Formula & Symmetry & Theory & Calculated smallest valence-to-conduction band separation at the same k-point [eV] \\
\hline
rhombohedral Ga1 Ge1 Te1 & R-3m & DFT-HSE06 & 0.90 \\